First-principles data

DFT-r2SCAN predicts that an O vacancy near the interface of SiO2 on 4H-SiC(1-100) (3.2 Å into the amorphous SiO2 from interface 2, at a site bonded to 2 Si) (remark: one site in one model; shallow levels aren't counted) has a most stable charge state from the VBM to the CBM of 4H-SiC of 0.00 e.